First-principles data

Compound & Symmetry & System & Method & Result \\
\hline
Sr$_2$VO$_4$Cl & Pbcm, orthorhombic & (100)-oriented surface, Cl termination above Sr & r²SCAN & height of occupied surface states above the valence-band maximum (VBM) 0.16 eV; isotropic surface stress f (tensile positive) 0.7 N/m \\
Co$_2$MnGe$_{0.5}$Sn$_{0.5}$ & Fm-3m, cubic & random substitutional alloy & r²SCAN & atomic volume 12.3 Å³/atom \\